Crystal; Case; Method; Remark; Energy to detach one atom as an isolated adatom [eV]
Ti_4 on unpassivated Si(100) p(2×2) (buckled-dimer reconstruction); lowest-energy structure found, unreacted with the surface; r2SCAN+rVV10; "this method missed its lab check; may include a change of the surface itself; an atom lies within the surface; the intact adatom is only metastable; a much lower form may have been missed; rests on an intact structure that is metastable against reacting with the surface; the flat form isn't level"; 0.42